Compound	Space group	Case	Method	Lowest zone-centre optic mode frequency (negative when imaginary) [cm⁻¹]
MgScAlO$_{4}$	R3m	-	PBEsol	140.6
NaScBi$_{2}$Sb$_{2}$	Amm2	-	PET-MAD-S 1.6 (machine-learned potential)	22.82
Cu$_{3}$Al	P4/mmm	-4.5% uniaxial strain along [001]	PET-OMat-S (machine-learned potential)	138.4
LiBaTiNbO$_{6}$	F-43m	-	MACE-MPA-0+D3(BJ) (machine-learned potential)	-239.1